[DFT-PBEsol] Sr2CuGa3 (space group P-6m2): phonon-limited basal-plane resistivity at room temperature = 34.79 μΩ cm, 300 K lattice-scattering resistivity along c = 48.07 μΩ cm, EPC constant λ = 0.644, electronic mean free path ℓ at room temperature = 3.583 nm
[DFT-PBEsol] Pb2CdSnSe4 (space group R3m, No. 160), -1.6% uniaxial strain along [0001] (remark: doubtful: the gap is so narrow that the bands may be crossed or inverted): calculated Eg = 0.09 eV
[BEEF-vdW] VSe (space group P-6m2, No. 187) (remark: without LO-TO splitting): top zone-centre optical mode = 292 cm-1
[DFT-PBEsol] NbRuAl2 (space group P4/mmm): mean ρ0 × λ over crystal directions = 9.187 10⁻¹⁶ Ω m², basal-plane ρλ = 8.873 10⁻¹⁶ Ω m², (ρλ)_c = 9.887 10⁻¹⁶ Ω m², Poisson's ratio from the Hill-averaged bulk and shear moduli = 0.266, longitudinal wave velocity of the polycrystalline aggregate = 6.667 km/s, transverse elastic wave velocity in the polycrystal = 3.766 km/s
[MS-B86bl] HfPt2 (space group Cmcm): ΔEf = -1.07 eV per atom
[HSE06+D3(BJ)] TlGaSSe (space group P63mc, No. 186), +3.6% biaxial strain in the (0001) plane: mean atomic volume = 25.8 Å^3/atom
[DFT (LDA)] ScAgZnAl (space group F-43m, No. 216): average band velocity magnitude at EF = 7.966 10⁵ m/s, isotropic shear modulus μ (Hill approximation) = 40.50 GPa, isotropic Young's modulus in the Voigt–Reuss–Hill (VRH) scheme = 108.3 GPa, elastic constant C11 = 136.3 GPa, elastic constant C12 = 98.26 GPa, elastic constant C44 = 66.73 GPa
[DFT-r2SCAN] Cu2B2S3Se (space group C2, No. 5), +2% biaxial strain in the (001) plane: ε(0) = 9.5
[TPSS] AgAu3SnSb (space group Pmm2, No. 25) (remark: doubtful: it includes the strain energy of another functional's geometry): mixing energy relative to Ag4SnSb and Au4SnSb in the P4mm structure = -36.24 meV per atom
[DFT-r2SCAN] Ca2Co3Au (space group R-3m, No. 166), +2% biaxial strain in the (10-10) plane: net spin moment = 0.67 μ_B/atom
[DFT-PBEsol] NaAlSe2 (space group R-3m, No. 166): calculated minimum direct energy gap = 2.074 eV
[HISS] ZrTi2CuCd2 (space group I4/mmm, No. 139) (remark: doubtful: it relaxed to a cell whose proportions differ from the given one's by over 8%): net spin moment = 0.54 μ_B/atom
[DFT-r2SCAN] Mg3ZnSe4 (space group Amm2, No. 38), +2% biaxial strain in the (010) plane: strain energy = 5.156 meV per atom, mean biaxial stress (tension positive) = 1.543 GPa
[SevenNet-0 (machine-learned potential)] Sc2InAlN4 (space group Cmmm, No. 65) (remark: without LO-TO splitting): top zone-centre optical mode = 693 cm-1
[HSE12s+SOC] SrHfNb2O8 (space group C2/m, No. 12): bulk modulus = 55 GPa
[HLE17] ScKTe2 (space group P-3m1, No. 164): directionally averaged hole effective mass (harmonic mean) = 0.382 m₀